We ran transition-state theory on rev-vdW-DF2//r2SCAN+rVV10 on the reaction [C4H9S]* + MoCl5 → Cl* + [C4H9S]MoCl4 at a full inhibitor layer of butanethiol (bound by BuSH → C4H9S* + H*; 0.7 per nm²) on dried amorphous SiO2, with strained, exposed Si and 1.4 free OH per nm² (1.45 nm² cell, gas at 10 Pa) (remark: not checked against measurements; an unconfirmed saddle; one patch of a glass that a learned potential made; the slab has a lower form; with estimated vibrations) and found that its log10 of the net rate per site in s⁻¹, ignoring competing reactions (250 °C) is -3.0, its log10 of the net rate per site in s⁻¹, ignoring competing reactions (400 °C) is -2.7 and its log10 of the net rate per site in s⁻¹, ignoring competing reactions (550 °C) is -2.4.
We ran r2SCAN+rVV10 on BCl3 adsorbed on bare Pt(111) (coverage 0.94 per nm², intact) and found that its net Bader charge on the adsorbate is -0.05 e and its work function change on adsorption is -0.05 eV.
When substitutional N at the O site in a-InGaZnO with In:Ga:Zn = 4:2:3 (O site originally coordinated by Ga (1.83 Å), Zn (2.03 Å) and In (2.18 Å)) is calculated with r2SCAN (remark: a learned potential made the glass; not checked against measurements, and a related check on crystals missed; a single hole may be bound too weakly; one site in one model), the transition level below conduction band (+1/0) is 0.59 eV, the transition level below conduction band (0/-1) is 0.15 eV, the transition level above valence band (+1/0) is 0.43 eV and the transition level above valence band (0/-1) is 0.86 eV.
When the reaction SiH2F2* → SiHF2* + H* on Ru(0001) is calculated with harmonic transition-state theory on optB88-vdW//rev-vdW-DF2 (remark: the same calculation in rev-vdW-DF2 missed its lab check on barriers; it probably has a faster way to split; no saddle was found on the path; a reactant or product has no intact minimum), the log10 of the backward rate constant in s⁻¹ (300 °C, per site at unit coverages) is -4.2.
We ran ωB97M-V//ωB97X-D3(BJ) on dissociative ionisation of gas-phase CH2FCH2F by electron impact, giving CH2F⁺, neutral CH2F and 2 outgoing electrons (parent molecule: 1,2-difluoroethane) and found that its thermochemical threshold energy at 0 K is 12.88 eV.
When the zinc–vacancy pair moving on the titanium sublattice in α-Ti (P63/mmc, #194) (path: the lowest for long-range travel within one plane) is calculated with PBEsol, the migration barrier is 0.79 eV.
We ran r2SCAN+rVV10 on the reaction H* + H* → H2(g) (recombinative desorption) at the two atoms of one dimer (Ge-H and Ge-H) on H-covered Si(001)-2×1, with its top layer of Ge (2.36 nm² cell) and found that its H-H distance at the transition state (a bond that the reaction forms) is 1.03 Å, its Ge-H distance at the transition state (a bond that the reaction breaks, shorter of two) is 1.74 Å, its Ge-H distance at the transition state (a bond that the reaction breaks, longer of two) is 1.99 Å and its lower bound on the transition state's imaginary frequency is 1144 cm-1.
When Al3Os2 (I4/mmm, #139) (cell and coordinates from the r²SCAN meta-GGA) is calculated with r2SCAN + SOC, the product ρλ of resistivity and mean free path (constant mean free path, along a) is 12.2 ×10⁻¹⁶ Ω m², the product ρλ of resistivity and mean free path (constant mean free path, along c) is 48.8 ×10⁻¹⁶ Ω m² and the product ρλ of resistivity and mean free path (constant mean free path, from the conductivity's mean over directions) is 16.3 ×10⁻¹⁶ Ω m².